Computed values

## a rearranged form of hydroxylated tetragonal SrTiO3(001), SrO-ended, with OH that bridge two Sr and lattice OH, after replacing 3.3 OH per nm² by F, 1.21 nm² cell
RPBE//r2SCAN+rVV10 results
vacuum-level shift ΔE$_{vac}$ from the unmodified surface, with the slab-interior potential as reference: 1.11 eV

## H-terminated Ge(111) surface, one H atop each top Ge atom, after Cl substitution of 2.4 H nm⁻², 1.25 nm² slab cell
HSE06//r2SCAN+rVV10 results
remark: r2SCAN+rVV10 missed its lab check on level shifts
vacuum-level shift ΔE$_{vac}$ from the unmodified surface, with the slab-interior potential as reference: 0.88 eV